First-principles data

According to DFT-r2SCAN, a neutral S vacancy in Mg2CdS3 (Fdd2) (S-rich) has a formation energy of 3.50 eV.
At the DFT-HSE06 level, Sn5Ta3O12F (P63/m) shows a theoretical band gap of 3.52 eV.
According to r²SCAN+U, Ca3NbV12O32 (C2/m) has a bulk modulus of 81 GPa.
At the r²SCAN+rVV10 level, CuGa2AsTe2 (I-4m2) shows a bulk modulus of 63 GPa.
At the G0W0 with spin-orbit coupling level, SrWN3 (P1) shows a theoretical band gap of 1.95 eV.
At the a search for hops corrected in HSE06 (with a learned potential, which alone relaxed some or all structures) level, BiNbO4 (Pnna) shows a migration barrier for interstitial Cu along the easiest path, by HSE06 of 0.693 eV.
At the r²SCAN+rVV10 level, ZrHg (P4/mmm) shows a bulk modulus of 115 GPa.
According to DFT-r2SCAN, PbHf24Si7O64 (P-42m) has a volume of 10.7 Å³ per atom.
According to DFT-HSE06, La(CN2)F (Cmcm) has a theoretical band gap of 3.95 eV.
According to DFT-r2SCAN, MnP-type RhSi(0 1 1) (remark: on (011), C next to Rh, O to Si) has a barrier to splitting adsorbed CO2 in r2SCAN of 0.73 eV.
At the DFT-HSE06 level, Ca3MgV12O32 (C2/m) shows a density of 3.36 g/cm³ and an energy above competing phases of 29 meV/atom.
According to DFT-HSE06, Gd3SnO (Pnma) has a theoretical band gap of 0.00 eV.